{"compound": "KNd(SO4)2", "space_group": "C2/m, monoclinic", "method": "r²SCAN", "G-modulus [GPa]": 32, "modulus of elasticity [GPa]": 84}